Simulation summary

compound & space group & method & splitting of the top two valence bands [eV] \\
\hline
Sm4O4Se3 & Amm2, #38 & DFT (r2SCAN) & 0.11 \\